Relaxed structures from a DFT study of Bi on Mg's site in MgZn7Se8 (F-43m)

They can include metastable forms and reference structures, such as a clean host or a free molecule. Learned potentials proposed many of the starting structures, and made any amorphous part.

A periodic cell (BiMg3Se32Zn28, charge +3), relaxed in r2SCAN with forces of up to 0.13 eV/Å left:
64
Lattice="0 11.4043 0 -11.4043 0 0 0 0 11.4043" pbc="T T T"
Bi -0.036 11.37 0.031
Zn -2.918 2.922 0.097
Zn -8.475 8.481 0.093
Se -4.292 1.425 1.426
Se -1.421 4.302 1.42
Se -9.976 7.111 1.425
Se -7.101 9.981 1.42
Se -9.867 1.536 1.496
Se -7.163 4.236 1.461
Se -4.261 7.141 1.484
Se -1.584 9.819 1.586
Zn -5.701 2.871 2.865
Zn -0.096 2.92 2.913
Zn -8.532 5.698 2.863
Zn -2.874 5.681 2.87
Zn -5.722 8.528 2.87
Zn -8.481 11.31 2.912
Zn -2.953 0.097 2.955
Zn -11.306 8.451 2.954
Se -7.168 1.468 4.218
Se -9.934 4.231 4.218
Se -1.428 1.429 4.293
Se -4.283 4.277 4.279
Se -7.125 7.117 4.279
Se -1.486 7.148 4.253
Se -4.253 9.914 4.254
Se -9.972 9.976 4.29
Zn -11.401 0 5.698
Mg -5.708 0.019 5.7
Zn -8.525 2.875 5.686
Zn -2.871 2.872 5.701
Mg -11.381 5.693 5.7
Zn -5.697 5.702 5.696
Zn -8.53 8.531 5.697
Zn -2.868 8.531 5.725
Se -9.966 1.439 7.089
Se -7.114 4.287 7.112
Se -4.28 7.119 7.124
Se -1.418 9.982 7.104
Se -4.227 1.467 7.161
Se -1.468 4.241 7.164
Se -9.932 7.173 7.159
Se -7.16 9.933 7.165
Zn -8.462 0.117 8.461
Zn -11.29 2.938 8.463
Zn -5.689 2.875 8.524
Zn -8.525 5.711 8.524
Zn -2.866 5.707 8.537
Zn -5.689 8.535 8.535
Zn -0.082 8.484 8.475
Zn -2.913 11.317 8.477
Se -1.499 1.547 9.861
Se -4.221 4.234 9.932
Se -7.164 7.179 9.929
Se -9.852 9.903 9.858
Se -7.09 1.437 9.966
Se -9.964 4.309 9.963
Se -1.423 7.118 9.976
Se -4.281 9.978 9.975
Zn -8.47 2.932 11.29
Zn -2.955 8.446 11.317
Zn -11.401 5.703 11.396
Mg -5.706 5.694 11.376
Zn -5.698 11.401 11.397

A periodic cell (BiMg3Se32Zn28, charge +1), relaxed in r2SCAN with forces of up to 0.25 eV/Å left:
64
Lattice="0 11.4043 0 -11.4043 0 0 0 0 11.4043" pbc="T T T"
Zn -5.702 0.002 0.01
Zn -2.922 2.922 0.036
Zn -11.397 5.697 0.01
Mg -5.684 5.718 0.003
Zn -8.481 8.48 0.035
Se -4.285 1.441 1.432
Se -1.426 4.285 1.434
Se -9.96 7.117 1.432
Se -7.117 9.975 1.433
Se -7.13 4.271 1.466
Se -4.237 7.163 1.47
Se -1.571 9.835 1.574
Se -9.777 1.628 1.66
Zn -2.899 0.053 2.907
Zn -5.697 2.878 2.873
Zn -0.036 2.929 2.943
Zn -8.524 5.703 2.874
Zn -2.85 5.714 2.867
Zn -11.349 8.507 2.903
Zn -5.688 8.55 2.867
Zn -8.474 11.367 2.938
Se -1.454 7.165 4.25
Se -1.425 1.437 4.301
Se -7.131 1.486 4.274
Se -9.915 4.27 4.277
Se -4.266 4.294 4.28
Se -7.107 7.134 4.28
Se -4.238 9.944 4.252
Se -9.964 9.977 4.297
Zn -11.396 0.002 5.717
Mg -5.684 0.007 5.697
Zn -8.537 2.862 5.728
Zn -2.863 2.877 5.715
Mg -11.394 5.719 5.698
Zn -5.691 5.708 5.707
Zn -8.526 8.538 5.713
Zn -2.852 8.546 5.699
Se -9.971 1.43 7.135
Se -4.266 1.487 7.147
Se -7.112 4.287 7.125
Se -1.457 4.275 7.139
Se -9.915 7.136 7.148
Se -4.265 7.133 7.117
Se -7.126 9.942 7.139
Se -1.423 9.977 7.125
Zn -8.49 0.024 8.499
Zn -11.377 2.912 8.499
Zn -2.865 5.7 8.534
Zn -5.694 8.535 8.533
Zn -0.034 8.477 8.489
Zn -2.924 11.368 8.486
Zn -5.718 2.865 8.556
Zn -8.533 5.683 8.554
Se -1.636 1.618 9.789
Se -9.786 9.768 9.789
Se -4.263 4.269 9.928
Se -7.13 7.14 9.928
Se -7.123 1.425 9.984
Se -9.974 4.279 9.982
Se -1.423 7.11 9.972
Se -4.288 9.979 9.972
Bi -11.358 0.035 11.378
Zn -8.493 2.908 11.383
Zn -2.898 8.503 11.354

A periodic cell (BiMg3Se32Zn28, charge +2, atomic moments summing to 0.7 μB), relaxed in r2SCAN:
64
Lattice="0 11.4043 0 -11.4043 0 0 0 0 11.4043" pbc="T T T"
Bi -0.021 11.377 0.014
Zn -2.909 2.912 0.056
Zn -8.489 8.492 0.055
Se -4.285 1.428 1.422
Se -1.424 4.292 1.423
Se -9.973 7.117 1.422
Se -7.11 9.977 1.423
Se -9.839 1.563 1.545
Se -7.157 4.245 1.459
Se -4.257 7.144 1.472
Se -1.594 9.806 1.598
Zn -2.928 0.064 2.928
Zn -5.701 2.86 2.856
Zn -0.058 2.911 2.907
Zn -8.542 5.7 2.856
Zn -2.865 5.691 2.862
Zn -11.336 8.474 2.928
Zn -5.71 8.537 2.862
Zn -8.491 11.344 2.906
Se -7.156 1.468 4.236
Se -9.933 4.245 4.236
Se -1.423 1.428 4.285
Se -4.277 4.274 4.276
Se -7.127 7.123 4.275
Se -1.475 7.145 4.255
Se -4.256 9.926 4.255
Se -9.973 9.979 4.285
Zn -11.403 -0.001 5.701
Mg -5.704 0.012 5.7
Zn -8.534 2.867 5.691
Zn -2.858 2.861 5.7
Mg -11.39 5.697 5.701
Zn -5.699 5.702 5.699
Zn -8.54 8.542 5.699
Zn -2.862 8.539 5.711
Se -9.966 1.434 7.1
Se -7.119 4.282 7.117
Se -4.275 7.124 7.127
Se -1.423 9.978 7.111
Se -4.24 1.468 7.153
Se -1.461 4.247 7.155
Se -9.932 7.16 7.152
Se -7.153 9.939 7.154
Zn -8.487 0.073 8.486
Zn -11.327 2.913 8.488
Zn -5.693 2.867 8.532
Zn -8.533 5.708 8.532
Zn -2.856 5.703 8.543
Zn -5.697 8.544 8.542
Zn -0.054 8.492 8.489
Zn -2.908 11.346 8.489
Se -1.549 1.568 9.834
Se -9.833 9.852 9.833
Se -4.239 4.246 9.931
Se -7.154 7.162 9.93
Se -7.1 1.434 9.965
Se -9.967 4.301 9.966
Se -1.422 7.119 9.974
Se -4.283 9.979 9.974
Zn -8.491 2.911 11.326
Zn -2.925 8.477 11.341
Zn -5.702 -0.001 11.402
Zn -11.403 5.701 11.402
Mg -5.704 5.697 11.388

A periodic cell (BiMg7Se64Zn56, charge +1), relaxed in r2SCAN:
128
Lattice="-11.4043 0 11.4043 0 11.4043 11.4043 -11.4043 11.4043 0" pbc="T T T"
Zn -2.922 2.919 0.034
Mg -5.703 5.696 0.01
Zn -8.487 8.485 0.028
Zn -2.918 0.044 2.911
Zn -5.721 2.864 2.863
Zn -0.04 2.92 2.918
Zn -8.548 5.691 2.859
Zn -2.869 5.717 2.865
Zn -11.367 8.498 2.906
Zn -5.696 8.54 2.861
Zn -8.491 11.372 2.916
Se -4.284 4.275 4.279
Se -7.133 7.123 4.277
Se -9.977 9.976 4.286
Se -12.838 12.836 4.288
Mg -5.701 0.007 5.697
Zn -8.548 2.859 5.689
Zn -2.869 2.865 5.716
Mg -11.395 5.701 5.697
Zn -5.712 5.699 5.701
Mg -0.015 5.696 5.699
Zn -8.546 8.542 5.713
Zn -2.869 8.537 5.687
Zn -14.254 8.555 5.709
Zn -11.409 11.407 5.716
Mg -5.705 11.387 5.701
Zn -8.555 14.255 5.713
Se -7.133 4.272 7.127
Se -4.285 7.12 7.123
Se -12.833 9.977 7.13
Se -9.98 12.829 7.129
Se -9.949 7.16 7.161
Se -7.167 9.943 7.161
Se -15.65 12.861 7.162
Se -12.866 15.643 7.162
Zn -8.487 0.033 8.481
Zn -11.371 2.917 8.486
Zn -5.695 2.861 8.541
Zn -14.256 5.717 8.549
Zn -8.546 5.714 8.542
Zn -2.868 5.688 8.537
Zn -5.72 8.539 8.537
Zn -0.034 8.485 8.482
Zn -17.095 8.554 8.549
Zn -2.919 11.371 8.486
Zn -5.719 14.254 8.548
Zn -8.556 17.093 8.549
Zn -11.404 8.555 8.553
Zn -14.257 11.408 8.554
Zn -8.559 11.402 8.553
Zn -11.41 14.252 8.555
Se -7.165 7.159 9.944
Se -9.948 9.943 9.943
Se -12.864 12.859 9.946
Se -15.648 15.642 9.942
Se -9.981 4.286 9.976
Se -12.834 7.13 9.977
Se -15.681 9.976 9.977
Se -4.292 9.974 9.969
Se -18.527 12.829 9.974
Se -7.135 12.829 9.975
Se -9.981 15.675 9.975
Se -12.836 18.52 9.969
Zn -8.491 2.918 11.367
Zn -11.412 5.718 11.407
Mg -5.701 5.701 11.39
Zn -2.914 8.496 11.36
Zn -14.26 8.554 11.407
Zn -8.558 8.554 11.398
Zn -17.097 11.402 11.404
Mg -11.407 11.399 11.404
Zn -5.723 11.404 11.4
Zn -14.256 14.252 11.399
Zn -8.56 14.254 11.405
Zn -11.41 17.091 11.398
Bi -11.399 22.802 11.401
Se -12.84 4.285 12.835
Se -9.982 7.129 12.829
Se -18.528 9.972 12.833
Se -7.135 9.976 12.827
Se -15.682 12.827 12.829
Se -4.294 12.834 12.83
Se -12.833 15.675 12.827
Se -9.978 18.52 12.827
Se -15.652 7.16 12.863
Se -12.869 9.942 12.862
Se -9.949 12.861 12.86
Se -7.167 15.644 12.862
Se -18.546 15.668 12.874
Se -15.666 18.547 12.869
Se -21.214 13.009 13.004
Se -13.009 21.216 13
Zn -5.715 8.555 14.249
Zn -11.405 14.253 14.25
Zn -8.554 5.717 14.252
Zn -11.413 8.554 14.252
Zn -14.259 11.4 14.251
Zn -8.559 11.408 14.251
Zn -17.096 14.257 14.253
Zn -14.256 17.098 14.25
Se -12.867 7.159 15.647
Se -15.65 9.94 15.644
Se -7.166 12.86 15.646
Se -9.948 15.643 15.643
Se -9.983 9.975 15.674
Se -12.835 12.826 15.674
Se -18.543 12.875 15.669
Se -21.336 15.668 15.666
Se -15.682 15.682 15.677
Se -18.531 18.53 15.676
Se -12.874 18.547 15.661
Se -15.666 21.335 15.661
Zn -8.556 8.552 17.087
Zn -11.413 11.398 17.088
Zn -14.259 14.255 17.088
Zn -17.107 17.108 17.103
Se -12.84 9.969 18.521
Se -9.981 12.827 18.52
Se -15.672 12.874 18.539
Se -18.532 15.679 18.527
Se -12.879 15.666 18.54
Se -21.337 18.538 18.536
Se -15.681 18.531 18.527
Se -18.544 21.332 18.537
Se -13.006 13.004 21.211
Se -21.199 21.197 21.192
Se -15.67 15.666 21.33
Se -18.542 18.537 21.332

A periodic cell (BiMg7Se64Zn56, charge +2, atomic moments summing to 0.7 μB), relaxed in r2SCAN:
128
Lattice="-11.4043 0 11.4043 0 11.4043 11.4043 -11.4043 11.4043 0" pbc="T T T"
Bi -0.008 0.01 0.002
Mg -5.704 5.702 0.005
Zn -2.93 2.933 0.071
Zn -8.478 8.48 0.076
Zn -2.929 0.07 2.93
Zn -5.722 2.87 2.871
Zn -0.073 2.93 2.928
Zn -8.533 5.681 2.871
Zn -2.87 5.724 2.87
Zn -11.328 8.474 2.931
Zn -5.68 8.533 2.87
Zn -8.474 11.327 2.929
Se -4.277 4.277 4.278
Se -7.124 7.124 4.279
Se -9.973 9.972 4.3
Se -12.832 12.831 4.297
Zn -8.532 2.871 5.681
Zn -2.871 2.87 5.723
Mg -11.398 5.7 5.701
Zn -5.7 5.703 5.701
Mg -0.003 5.701 5.704
Zn -8.533 8.533 5.723
Zn -2.87 8.533 5.68
Zn -14.252 8.558 5.723
Mg -17.107 11.402 5.704
Zn -11.404 11.406 5.734
Mg -5.702 11.394 5.701
Zn -8.557 14.253 5.722
Se -7.124 4.277 7.125
Se -4.278 7.124 7.125
Se -12.83 9.977 7.135
Se -9.977 12.83 7.136
Se -9.948 7.159 7.16
Se -7.161 9.946 7.162
Se -15.648 12.858 7.159
Se -12.86 15.646 7.161
Zn -8.478 0.075 8.477
Zn -11.327 2.933 8.47
Zn -5.681 2.871 8.532
Zn -8.532 5.724 8.533
Zn -2.87 5.682 8.533
Zn -5.723 8.533 8.534
Zn -0.075 8.48 8.478
Zn -2.931 11.328 8.471
Zn -14.252 5.726 8.556
Zn -17.089 8.559 8.557
Zn -11.396 8.559 8.554
Zn -14.251 11.414 8.555
Zn -8.556 11.399 8.556
Zn -11.411 14.254 8.557
Zn -5.725 14.254 8.556
Zn -8.558 17.091 8.557
Se -7.159 7.158 9.949
Se -9.944 9.945 9.945
Se -12.861 12.861 9.947
Se -15.647 15.646 9.947
Se -9.975 4.297 9.975
Se -12.83 7.136 9.976
Se -15.672 9.977 9.977
Se -4.297 9.973 9.975
Se -18.51 12.832 9.975
Se -7.135 12.83 9.978
Se -9.977 15.672 9.978
Se -12.834 18.509 9.975
Zn -8.474 2.931 11.328
Zn -2.929 8.475 11.332
Zn -11.403 5.739 11.403
Mg -5.701 5.699 11.401
Zn -14.253 8.559 11.41
Zn -8.553 8.558 11.395
Zn -17.072 11.407 11.403
Mg -11.403 11.402 11.404
Zn -5.733 11.406 11.404
Zn -14.249 14.254 11.395
Zn -8.557 14.254 11.411
Zn -11.404 17.077 11.404
Se -12.831 4.297 12.83
Se -9.976 7.136 12.83
Se -18.507 9.974 12.833
Se -7.134 9.977 12.83
Se -15.671 12.831 12.83
Se -4.295 12.831 12.832
Se -12.83 15.673 12.83
Se -9.973 18.508 12.835
Se -15.647 7.159 12.859
Se -12.862 9.945 12.862
Se -9.945 12.862 12.861
Se -7.16 15.646 12.861
Se -18.558 15.654 12.88
Se -15.656 18.556 12.879
Se -21.23 12.975 12.98
Se -12.972 21.231 12.976
Zn -11.395 14.255 14.249
Zn -8.556 5.725 14.251
Zn -11.411 8.558 14.252
Zn -5.723 8.557 14.252
Zn -14.251 11.4 14.25
Zn -8.554 11.415 14.251
Zn -17.086 14.253 14.251
Zn -14.252 17.088 14.251
Se -12.858 7.159 15.648
Se -15.645 9.947 15.646
Se -7.158 12.858 15.649
Se -9.946 15.646 15.647
Se -9.976 9.977 15.672
Se -12.83 12.831 15.671
Se -18.556 12.878 15.656
Se -21.332 15.655 15.655
Se -15.682 15.681 15.681
Se -18.532 18.53 15.683
Se -12.878 18.556 15.656
Se -15.655 21.331 15.655
Zn -8.558 8.559 17.088
Zn -11.404 11.407 17.071
Zn -14.252 14.253 17.083
Zn -17.107 17.108 17.106
Se -12.833 9.975 18.507
Se -9.975 12.832 18.509
Se -18.533 15.682 18.531
Se -15.683 18.531 18.531
Se -15.658 12.88 18.554
Se -12.882 15.656 18.555
Se -21.336 18.56 18.56
Se -18.561 21.334 18.561
Se -12.983 12.981 21.225
Se -21.243 21.241 21.245
Se -15.657 15.657 21.331
Se -18.56 18.56 21.336

A periodic cell (BiMg3Se32Zn28, charge +3), relaxed in HSE06 with forces of up to 0.18 eV/Å left:
64
Lattice="0 11.4043 0 -11.4043 0 0 0 0 11.4043" pbc="T T T"
Bi -0.018 11.372 0.012
Zn -2.93 2.932 0.097
Zn -8.471 8.472 0.095
Se -4.292 1.424 1.422
Se -1.422 4.297 1.421
Se -9.977 7.11 1.422
Se -7.105 9.979 1.42
Se -9.888 1.513 1.481
Se -7.165 4.235 1.46
Se -4.248 7.153 1.473
Se -1.541 9.861 1.539
Zn -2.949 0.101 2.949
Zn -5.699 2.863 2.86
Zn -0.099 2.931 2.928
Zn -8.539 5.702 2.859
Zn -2.867 5.689 2.865
Zn -11.301 8.452 2.948
Zn -5.713 8.534 2.865
Zn -8.471 11.303 2.927
Se -7.165 1.465 4.226
Se -9.935 4.236 4.226
Se -1.475 7.155 4.245
Se -4.246 9.926 4.245
Se -1.423 1.425 4.292
Se -4.278 4.275 4.277
Se -7.126 7.122 4.276
Se -9.976 9.978 4.291
Mg -5.704 0.011 5.702
Zn -8.531 2.87 5.691
Zn -2.862 2.863 5.699
Mg -11.39 5.697 5.701
Zn -5.7 5.701 5.7
Zn -8.538 8.539 5.698
Zn -2.865 8.535 5.713
Zn -11.403 11.402 5.701
Se -9.969 1.432 7.093
Se -7.12 4.282 7.118
Se -4.277 7.124 7.126
Se -1.421 9.979 7.105
Se -4.229 1.465 7.163
Se -1.462 4.236 7.165
Se -9.936 7.172 7.162
Se -7.165 9.939 7.165
Zn -8.464 0.116 8.463
Zn -11.285 2.938 8.462
Zn -5.693 2.87 8.53
Zn -8.531 5.708 8.53
Zn -2.86 5.704 8.539
Zn -5.697 8.541 8.539
Zn -0.094 8.474 8.471
Zn -2.928 11.305 8.47
Se -1.482 1.515 9.887
Se -4.228 4.237 9.934
Se -7.164 7.173 9.934
Se -9.888 9.922 9.889
Se -7.094 1.432 9.968
Se -9.969 4.306 9.968
Se -1.422 7.112 9.976
Se -4.289 9.979 9.976
Zn -8.464 2.937 11.284
Zn -2.949 8.452 11.302
Zn -11.403 5.701 11.401
Mg -5.704 5.697 11.388
Zn -5.701 11.402 11.401

A periodic cell (BiMg3Se32Zn28, charge +2, net moment 1 μB), relaxed in HSE06:
64
Lattice="0 11.4043 0 -11.4043 0 0 0 0 11.4043" pbc="T T T"
Bi -0.015 11.384 0.011
Zn -2.922 2.923 0.065
Zn -8.478 8.479 0.064
Se -4.284 1.425 1.422
Se -1.422 4.289 1.421
Se -9.976 7.117 1.422
Se -7.112 9.979 1.421
Se -9.842 1.559 1.544
Se -7.15 4.251 1.457
Se -4.259 7.142 1.467
Se -1.582 9.819 1.583
Zn -2.935 0.068 2.935
Zn -5.698 2.863 2.856
Zn -0.066 2.922 2.92
Zn -8.538 5.703 2.856
Zn -2.863 5.692 2.862
Zn -11.333 8.466 2.935
Zn -5.71 8.538 2.862
Zn -8.48 11.335 2.92
Se -7.15 1.467 4.243
Se -9.934 4.251 4.243
Se -1.423 1.425 4.284
Se -4.276 4.275 4.275
Se -7.126 7.125 4.275
Se -1.469 7.143 4.257
Se -4.258 9.932 4.257
Se -9.976 9.978 4.284
Mg -5.702 0.008 5.7
Zn -8.536 2.865 5.697
Zn -2.858 2.863 5.697
Mg -11.392 5.699 5.7
Zn -5.7 5.701 5.699
Zn -8.538 8.543 5.697
Zn -2.862 8.539 5.709
Zn -11.403 11.402 5.7
Se -9.971 1.43 7.105
Se -4.245 1.467 7.148
Se -7.122 4.279 7.12
Se -1.459 4.252 7.149
Se -4.275 7.125 7.125
Se -9.934 7.156 7.147
Se -7.149 9.942 7.149
Se -1.422 9.979 7.112
Zn -8.476 0.076 8.475
Zn -11.325 2.925 8.476
Zn -5.698 2.865 8.535
Zn -8.536 5.703 8.535
Zn -2.857 5.704 8.539
Zn -5.697 8.544 8.538
Zn -0.064 8.48 8.478
Zn -2.921 11.337 8.478
Se -1.547 1.561 9.839
Se -9.839 9.854 9.839
Se -4.244 4.252 9.932
Se -7.149 7.157 9.932
Se -7.106 1.43 9.97
Se -9.971 4.295 9.97
Se -1.422 7.118 9.975
Se -4.283 9.979 9.975
Zn -8.478 2.923 11.324
Zn -2.934 8.467 11.334
Zn -11.403 5.701 11.402
Mg -5.702 5.699 11.391
Zn -5.701 11.402 11.402

A periodic cell (BiMg3Se32Zn28, charge +1), relaxed in HSE06:
64
Lattice="0 11.4043 0 -11.4043 0 0 0 0 11.4043" pbc="T T T"
Zn -5.702 0.001 0.007
Zn -2.919 2.922 0.044
Zn -11.399 5.698 0.007
Mg -5.683 5.719 0.004
Zn -8.478 8.482 0.043
Se -4.282 1.433 1.429
Se -1.419 4.284 1.432
Se -9.968 7.12 1.428
Se -7.117 9.982 1.432
Se -7.124 4.278 1.467
Se -4.241 7.161 1.467
Se -9.796 1.605 1.642
Se -1.547 9.854 1.558
Zn -2.892 0.053 2.904
Zn -5.695 2.868 2.865
Zn -0.034 2.923 2.934
Zn -8.534 5.706 2.865
Zn -2.848 5.707 2.859
Zn -11.348 8.509 2.903
Zn -5.695 8.552 2.86
Zn -8.477 11.368 2.933
Se -1.419 1.434 4.294
Se -7.128 1.478 4.274
Se -9.923 4.273 4.274
Se -4.266 4.288 4.277
Se -7.114 7.134 4.277
Se -1.454 7.159 4.251
Se -4.242 9.947 4.251
Se -9.966 9.983 4.293
Zn -11.399 0.002 5.712
Mg -5.682 0.007 5.696
Zn -8.543 2.858 5.719
Zn -2.856 2.866 5.707
Mg -11.393 5.72 5.696
Zn -5.695 5.705 5.706
Zn -8.534 8.545 5.707
Zn -2.848 8.553 5.703
Se -9.972 1.427 7.135
Se -4.262 1.477 7.143
Se -7.12 4.281 7.133
Se -1.455 4.276 7.135
Se -9.923 7.14 7.143
Se -4.265 7.135 7.124
Se -7.125 9.946 7.135
Se -1.42 9.98 7.127
Zn -8.492 0.02 8.504
Zn -11.379 2.909 8.503
Zn -2.854 5.704 8.545
Zn -5.695 8.546 8.544
Zn -0.035 8.481 8.491
Zn -2.92 11.367 8.49
Zn -5.71 2.856 8.557
Zn -8.544 5.691 8.557
Se -1.626 1.604 9.808
Se -9.8 9.776 9.81
Se -4.263 4.271 9.936
Se -7.129 7.139 9.935
Se -7.127 1.428 9.986
Se -9.972 4.275 9.986
Se -1.419 7.119 9.98
Se -4.282 9.982 9.979
Bi -11.362 0.039 11.374
Zn -8.493 2.908 11.394
Zn -2.893 8.508 11.359

A periodic cell (BiMg3Se32Zn28, net moment 1 μB), relaxed in HSE06:
64
Lattice="0 11.4043 0 -11.4043 0 0 0 0 11.4043" pbc="T T T"
Zn -8.504 2.895 0.032
Mg -5.662 5.741 0.017
Zn -0.004 5.697 0.019
Zn -5.702 11.396 0.019
Zn -2.953 2.902 0.071
Zn -8.499 8.447 0.07
Zn -2.801 8.598 0.055
Se -1.435 4.271 1.447
Se -7.129 9.965 1.447
Se -1.374 10.027 1.388
Se -4.292 1.409 1.464
Se -7.106 4.295 1.472
Se -9.99 7.106 1.465
Se -4.218 7.182 1.472
Se -9.758 1.643 1.745
Zn -0.04 8.599 2.816
Zn -2.801 11.359 2.818
Zn -5.704 2.858 2.876
Zn -8.542 5.696 2.877
Zn -2.857 5.711 2.872
Zn -5.689 8.543 2.873
Zn -0.059 2.902 2.967
Zn -8.498 11.341 2.966
Se -1.456 7.182 4.234
Se -4.219 9.943 4.234
Se -1.45 1.409 4.308
Se -7.133 1.47 4.295
Se -9.93 4.267 4.295
Se -4.274 4.283 4.288
Se -7.117 7.125 4.289
Se -9.991 9.949 4.308
Zn -8.56 2.84 5.737
Zn -2.862 2.857 5.718
Zn -5.706 5.693 5.72
Mg -0.003 5.737 5.673
Zn -8.543 8.538 5.718
Zn -2.857 8.543 5.703
Mg -5.663 11.397 5.674
Zn -0.004 11.396 5.718
Se -4.284 1.47 7.143
Se -7.13 4.269 7.143
Se -1.459 4.296 7.119
Se -9.931 7.117 7.144
Se -4.274 7.125 7.131
Se -7.105 9.94 7.119
Se -1.433 9.966 7.144
Se -9.989 1.411 7.151
Zn -0.017 2.897 8.516
Zn -0.059 8.445 8.511
Zn -2.956 11.341 8.509
Zn -8.503 11.381 8.517
Zn -5.726 2.839 8.574
Zn -8.561 5.675 8.573
Zn -2.862 5.694 8.558
Zn -5.704 8.538 8.557
Se -1.736 1.647 9.764
Se -9.755 9.666 9.766
Se -4.284 4.268 9.944
Se -7.133 7.118 9.942
Se -7.137 1.41 10.003
Se -9.989 4.263 10.003
Se -1.451 7.106 10.005
Se -4.293 9.949 10.006
Bi -10.953 0.45 10.959

A periodic cell (BiMg3Se32Zn28, charge +3), relaxed in DD-RSH-CAM with forces of up to 0.21 eV/Å left:
64
Lattice="0 11.4043 0 -11.4043 0 0 0 0 11.4043" pbc="T T T"
Bi -0.019 11.37 0.012
Zn -2.932 2.933 0.098
Zn -8.469 8.471 0.095
Se -4.292 1.423 1.421
Se -1.421 4.297 1.42
Se -9.978 7.11 1.421
Se -7.105 9.98 1.419
Se -9.897 1.504 1.473
Se -7.158 4.242 1.454
Se -4.255 7.146 1.466
Se -1.531 9.87 1.53
Zn -5.699 2.863 2.859
Zn -0.099 2.932 2.93
Zn -8.538 5.702 2.858
Zn -2.867 5.689 2.865
Zn -5.713 8.535 2.865
Zn -8.469 11.302 2.929
Zn -2.952 0.101 2.951
Zn -11.3 8.45 2.95
Se -7.157 1.458 4.233
Se -9.942 4.243 4.233
Se -1.422 1.423 4.292
Se -4.278 4.274 4.277
Se -7.127 7.122 4.277
Se -1.468 7.147 4.253
Se -4.254 9.933 4.253
Se -9.978 9.979 4.291
Mg -5.704 0.01 5.702
Zn -8.531 2.87 5.691
Zn -2.861 2.864 5.698
Mg -11.391 5.697 5.702
Zn -5.699 5.702 5.699
Zn -8.538 8.541 5.698
Zn -2.865 8.536 5.713
Zn -11.402 11.403 5.7
Se -9.97 1.431 7.093
Se -7.12 4.281 7.119
Se -4.277 7.123 7.126
Se -1.42 9.98 7.105
Se -4.236 1.458 7.155
Se -1.456 4.243 7.158
Se -9.943 7.165 7.155
Se -7.158 9.945 7.158
Zn -8.461 0.117 8.461
Zn -11.283 2.941 8.46
Zn -5.692 2.87 8.53
Zn -8.531 5.709 8.53
Zn -2.859 5.704 8.539
Zn -5.697 8.542 8.538
Zn -0.094 8.472 8.47
Zn -2.93 11.305 8.468
Se -1.474 1.506 9.896
Se -4.235 4.244 9.941
Se -7.156 7.166 9.941
Se -9.897 9.93 9.898
Se -7.095 1.43 9.97
Se -9.971 4.306 9.97
Se -1.421 7.112 9.978
Se -4.29 9.98 9.978
Zn -8.462 2.939 11.283
Zn -2.951 8.45 11.302
Zn -11.402 5.701 11.401
Mg -5.704 5.697 11.389
Zn -5.7 11.402 11.401

A periodic cell (BiMg3Se32Zn28, charge +2, net moment 1 μB), relaxed in DD-RSH-CAM:
64
Lattice="0 11.4043 0 -11.4043 0 0 0 0 11.4043" pbc="T T T"
Bi -0.014 11.384 0.01
Zn -2.925 2.926 0.065
Zn -8.475 8.476 0.064
Se -4.284 1.424 1.421
Se -1.422 4.289 1.421
Se -9.977 7.117 1.421
Se -7.113 9.979 1.421
Se -9.847 1.554 1.542
Se -7.143 4.258 1.452
Se -4.266 7.135 1.463
Se -1.578 9.823 1.579
Zn -2.938 0.068 2.938
Zn -5.698 2.863 2.855
Zn -0.066 2.925 2.923
Zn -8.539 5.703 2.855
Zn -2.863 5.692 2.862
Zn -11.333 8.463 2.938
Zn -5.709 8.539 2.861
Zn -8.477 11.335 2.923
Se -7.143 1.462 4.25
Se -9.939 4.258 4.25
Se -1.422 1.424 4.284
Se -4.276 4.274 4.275
Se -7.127 7.125 4.275
Se -1.464 7.136 4.265
Se -4.265 9.937 4.265
Se -9.977 9.979 4.284
Mg -5.701 0.009 5.699
Zn -8.537 2.864 5.696
Zn -2.857 2.863 5.698
Mg -11.392 5.699 5.699
Zn -5.699 5.702 5.699
Zn -8.538 8.544 5.698
Zn -2.862 8.539 5.709
Zn -11.403 11.403 5.7
Se -9.972 1.429 7.105
Se -4.252 1.462 7.141
Se -7.123 4.278 7.121
Se -1.453 4.259 7.142
Se -9.939 7.149 7.141
Se -4.275 7.125 7.126
Se -7.141 9.948 7.141
Se -1.421 9.98 7.113
Zn -8.473 0.076 8.472
Zn -11.324 2.928 8.473
Zn -5.698 2.865 8.536
Zn -8.536 5.704 8.535
Zn -2.856 5.704 8.539
Zn -5.697 8.545 8.538
Zn -0.064 8.477 8.475
Zn -2.924 11.337 8.475
Se -1.544 1.557 9.844
Se -9.843 9.857 9.843
Se -4.251 4.259 9.937
Se -7.142 7.149 9.937
Se -7.106 1.429 9.972
Se -9.972 4.295 9.972
Se -1.421 7.118 9.977
Se -4.283 9.98 9.977
Zn -8.475 2.926 11.323
Zn -2.937 8.464 11.334
Zn -11.402 5.701 11.402
Mg -5.702 5.699 11.391
Zn -5.701 11.403 11.402
